Simulation summary

gaseous SiH2(NCMe) (NCMe: acetonitrile) was studied in PBE0-D3(BJ), where its distance from the central Si to the ligand H atom equals 1.518 angstrom, its distance from the central Si to the ligand N atom equals 1.882 angstrom, its intrinsic atomic orbital partial charge on the central silicon equals 0.06 e and its q(Si) of the central atom from Bader analysis equals 1.49 e.
Within r2SCAN+rVV10, H2O adsorbed on a full inhibitor layer of aniline (bound by aniline → C6H6N* + ½ H2; 4.5 per nm²) on clean (100)-oriented TiN surface (simulation cell cross-section 1.78 nm²) is found to have a dipole moment change per cell upon adsorption (positive end outward = positive) of 0.03 e Å, an adsorption-induced work function change of -0.03 eV, a vibrational zero-point term in the adsorption energy of 0.11 eV and an entropy change on adsorption (harmonic approximation, 250 °C, 1 bar) of -162 J/(mol K).